| formula | case | method | result |
|---|---|---|---|
| transition state for C penetration into the Mo(111) surface | 1.9 C atoms/nm², between its most stable site up to 2.15 Å deep and that 2.15 to 4.3 Å deep | rev-vdW-DF2 | height of C above the clean surface's top atoms -3.76 Å; distance from C to the nearest Mo 1.96 Å; Bader charge of C -1.25 e |
| barrier-top configuration for C diffusion into stepped Ru(10-15) | 1.0 C atoms/nm², between its most stable site up to 2.15 Å deep and that 2.15 to 4.3 Å deep | rev-vdW-DF2 | height of C above the clean surface's top atoms -4.78 Å; distance from C to the nearest Ru 1.84 Å; Bader charge of C -0.63 e |